Computed values

[RPBE on rescaled rev-vdW-DF2 geometries] layer of atomic N on the Ru(0001) surface, 5.2 × 10¹⁴ N atoms/cm² (remark: the same calculation in rev-vdW-DF2 missed its lab check on pure metals): mean adsorption energy per N atom (N taken from gaseous NH3 minus 3/2 H2, negative if exothermic) = 0.27 eV